DFT results

Compound; Symmetry; Functional; Bulk modulus [GPa]
orthorhombic TiB; Immm; r²SCAN; 202